First-principles data

According to HSE06 on r²SCAN geometries, an O atom (bonded to 2 Ga and 1 Zn; 1.62 Å from the defect) at interstitial H (charge +1; as a hydroxyl; nearest metals Ga at 2.4 Å, Zn at 2.5 Å, Zn at 2.6 Å, Ga at 2.7 Å and Ga at 3.0 Å) in a-Ga-Zn-O (cation ratio Ga:Zn = 2:1) (remark: such values missed their lab check; a learned potential made the glass; includes a lasting rearrangement of the glass) has a ¹⁷O NMR quadrupolar coupling parameter C_Q of 4.09 MHz.
At the LAK on r²SCAN geometries level, an O atom (bonded to 4 In; 3.86 Å from the defect) at interstitial H (charge +1; as a hydroxyl; nearest metals In at 2.4 Å, In at 2.4 Å, In at 2.5 Å, In at 2.7 Å and In at 3.5 Å) in In2O3 in the amorphous state (remark: such values missed their lab check; a learned potential made the glass; the structure isn't a minimum in HSE06) shows a ¹⁷O NMR quadrupolar coupling parameter C_Q of 3.28 MHz.